{"formula": "methylated amorphous SiO2 (a model of SiOCH), with 2.8 Si-CH3 and 1.4 OH per nm², carrying the product of Ru(chd)(CO)3 → Ru(chd)(CO)2* + CO", "case": "reaction Ru(chd)(CO)2* + H2 → Ru(chd)(CO)2(H2) (which leaves the surface), supercell area 1.45 nm², p_gas = 10 Pa", "xc": "transition-state theory on ωB97M-V//r²SCAN+rVV10", "remark": "not checked against measurements; one patch of a glass that a learned potential made; the slab may have a lower form", "log10(r_net / s⁻¹) per site at 150 °C, competing reactions neglected": 0.4, "log10(r_net / s⁻¹) per site at 250 °C, competing reactions neglected": 1.3, "log10(r_net / s⁻¹) per site at 350 °C, competing reactions neglected": 1.8, "log10(r_net / s⁻¹) per site at 450 °C, competing reactions neglected": 2.3}
{"formula": "amorphous Si3N4 surface with 4.3 NH2 nm⁻² and 4.3 NH nm⁻²", "case": "reaction [C5H7O2]* + Ru(dmpd)2 → dmpd* + [C5H7O2]Ru(dmpd) (Ru(dmpd)2 = bis(2,4-dimethylpentadienyl)ruthenium) at a full inhibitor layer of acetylacetone (enol) (bound by Hacac + NH2* → C5H7O2* + NH3; 3.4 per nm²), supercell area 1.16 nm², p_gas = 10 Pa", "xc": "transition-state theory on r²SCAN+rVV10", "remark": "not checked against measurements; from a constrained structure, not a true saddle; its edge-sharing tetrahedra may be unusually reactive; one patch of a glass that a learned potential made; the final products' energy is unknown; the slab has a lower form; with estimated vibrations", "log10(r_net / s⁻¹) per site at 150 °C, competing reactions neglected": -87.6, "log10(r_net / s⁻¹) per site at 250 °C, competing reactions neglected": -71.3, "log10(r_net / s⁻¹) per site at 350 °C, competing reactions neglected": -60.2}